DFT results

We ran HSE06 on r²SCAN geometries on an In atom (bonded to 5 O at 2.07 to 2.33 Å) in amorphous InGaZnO_x (In/Ga/Zn molar ratio 4/1/1) (defect-free, quenched sample 2) (remark: such values missed their lab check, which had only other elements; a learned potential made the glass) and found that its quadrupole coupling C_Q of ¹¹⁵In is -294 MHz. We ran ωB97X-D3(BJ) on gaseous SnH3(SH)⁺ (doublet, cation of: trihydrido(sulfanyl)tin) and found that its Hirshfeld charge on the Sn atom is 0.60 e, its Hirshfeld charge on each lone H on the central Sn is -0.02 e, its Hirshfeld charge on the sulfanyl ligand is 0.46 e, its Hirshfeld spin population on the Sn atom is 0.03, its Hirshfeld spin population on each lone H on the central Sn is 0.01 and its Hirshfeld spin population on the sulfanyl ligand is 0.95. When interstitial H in C (space group Fd-3m) (in its lowest form at each charge) is calculated with HSE06, the transition level above valence band (+1/0) is 1.58 eV, the pressure coefficient of the transition level's height above the valence band (+1/0) is 9 meV/GPa and the pressure coefficient of the transition level's depth below the conduction band (+1/0) is -4 meV/GPa. When the initial uptake of bis(tert-butylimido)bis(dimethylamido)molybdenum after the inhibitor acetic acid (100 Pa; a full layer wherever it stays) on bare TiN(100) versus amorphous SiO2 with 4.1 OH per nm² (precursor at 10 Pa) is calculated with transition-state theory on rev-vdW-DF2//r²SCAN+rVV10 (no better than guessing on published processes) (remark: this method missed its lab check on sticking probabilities; first steps on ideal surfaces, not a film's selectivity; one patch of a glass that a learned potential made; the limits are for a further step that takes 1 s or no time; the slab has a lower form; this approach missed its lab check on selectivity; uptake on SiO2 is rough; uptake on TiN(100) is rough), the lower limit of log10 of the uptake rate on TiN(100) over that on SiO2 (150 °C) is -44.8 and the upper limit of log10 of the uptake rate on TiN(100) over that on SiO2 (150 °C) is -39.7. When a Si dangling bond (backed by three Si, a model of the Pb1 centre) with added SH near the interface of Si4O5N2 on Si(001) (1.1 Å into the Si from interface 2) is calculated with r²SCAN (remark: one site in one model; the site was built around H, so may be tight; a lower structure may be missing; not checked against measurements), the binding energy (positive if bound) relative to a free SH radical (charge +1 before and after) is 1.36 eV, the binding energy (positive if bound) relative to a free SH radical (charge 0 before and after) is 1.53 eV, the binding energy (positive if bound) relative to a free SH radical (Fermi level at the VBM of Si) is 1.53 eV, the binding energy (positive if bound) relative to a free SH radical (Fermi level at mid-gap of Si) is 1.53 eV and the binding energy (positive if bound) relative to a free SH radical (Fermi level at the CBM of Si) is 1.53 eV. When the reaction HfCp2Me2 → Hf(C5H5)2Me* + Me* (HfCp2Me2 = bis(cyclopentadienyl)dimethylhafnium) on hydroxylated m-ZrO<sub>2</sub>(-111) with 4.5 bridging OH/nm² (1.33 nm² cell, gas at 10 Pa) is calculated with transition-state theory on rev-vdW-DF2//r²SCAN+rVV10 (remark: this method missed its lab check on sticking probabilities; a lower path may exist; includes a rearrangement of the surface; the product can fall back, so it assumes a further step that takes 1 s; with estimated vibrations), the log10 of the net rate per site in s⁻¹, ignoring competing reactions (150 °C) is -3.9, the log10 of the net rate per site in s⁻¹, ignoring competing reactions (250 °C) is -6.1, the log10 of the net rate per site in s⁻¹, ignoring competing reactions (350 °C) is -7.6 and the log10 of the net rate per site in s⁻¹, ignoring competing reactions (450 °C) is -8.6. When the reaction CH3* + H* → CH4(g) (recombinative desorption) at facing atoms of two dimer rows (Ge-CH3 and Ge-H) on otherwise H-terminated Si(001)-(2×1) (2.36 nm² cell) is calculated with transition-state theory on HSE06-D3(BJ)//r²SCAN+rVV10 with a ωB97M-V cluster correction (remark: r2SCAN+rVV10 missed its lab check on barriers; a state with two lone dangling bonds may have a lower, spin-polarized form), the log10 of the rate constant of crossing the barrier in s⁻¹ (from the start of the path, 400 °C) is -8.8, the log10 of the rate constant of crossing the barrier in s⁻¹ (from the start of the path, 600 °C) is -3.8, the log10 of the rate constant of crossing the barrier in s⁻¹ (from the start of the path, 800 °C) is -0.6 and the log10 of the rate constant of crossing the barrier in s⁻¹ (from the start of the path, 1000 °C) is 1.6. When ZrO<sub>2</sub>:Sn (Pca2₁, Sn on 6.25% of cation sites) (stress-free, one quasi-random Zr30Sn2O64 cell, uniform polarization reversal with oxygen crossing the cation planes, through Pbcm) is calculated with r²SCAN+rVV10 (remark: this method missed its lab check; real films switch at far lower fields), the intrinsic coercive field from the path's steepest slope (forward) is 13.3 MV/cm and the intrinsic coercive field from the path's steepest slope (backward) is 13.3 MV/cm.